First-principles data

r²SCAN gives Y₃PdAg₂ (P4/mmm) (at 0.5 GPa) an average DOS within approximately ±0.2 eV of the Fermi level of 0.670 states/eV per atom.

SOGGA gives Ba2PtAgN (P4/mmm) an average DOS within approximately ±0.2 eV of the Fermi level of 0.384 states/eV per atom.

LAK gives Cu₂PtNiAl₂ (P4mm) an average DOS within approximately ±0.2 eV of the Fermi level of 0.384 states/eV per atom.

LDA+SOC predicts that D022 TaNi₃ (I4/mmm) (-3.6% biaxial strain in the (001) plane, other dimensions held) has an average DOS within approximately ±0.2 eV of the Fermi level of 0.341 states/eV per atom and a ⟨vF⟩ of 4.650 10⁵ m/s.